monoclinic hafnium(IV) oxide in P2_1/c, No. 14, silicon substituting for hafnium (Si_Hf), lowest-energy configuration for each charge state
functional: HSE06
remark: the supercell may bias an open shell's anisotropy; it may have changed its form; not checked against measurements
thermodynamic transition level ε(+1/0) relative to the valence band maximum under -2% biaxial strain in the (001) plane: 0.765 eV

4H-carborundum, oxygen–chlorine complex (O_i–Cl_C), lowest-energy configuration for each charge state
functional: HSE06
remark: its two charges lie on unlike sites or axes; it may have changed its form; not checked against measurements
thermodynamic transition level ε(+3/+1) relative to the valence band maximum under -2% biaxial strain in the (001) plane: 0.268 eV
thermodynamic transition level ε(+3/+1) relative to the valence band maximum under +2% biaxial strain in the (001) plane: 0.646 eV

germanium-I, interstitial zinc atom (Zn_i), lowest-energy configuration for each charge state
functional: HSE06
remark: a charge isn't stable at this strain
thermodynamic transition level ε(+2/+1) relative to the valence band maximum under -2% biaxial strain in the (001) plane: -0.044 eV
thermodynamic transition level ε(+2/+1) relative to the valence band maximum under +2% biaxial strain in the (001) plane: -0.141 eV
ε(+2/+1) − E_VBM under [110] uniaxial stress at -1% strain: -0.013 eV

monoclinic ZrO2 in P21/c, Si on Zr's site, in its lowest form at each charge
functional: HSE06
remark: the supercell may bias an open shell's anisotropy; it may have changed its form; not checked against measurements
thermodynamic transition level ε(+1/0) relative to the valence band maximum under -2% biaxial strain in the (001) plane: 0.964 eV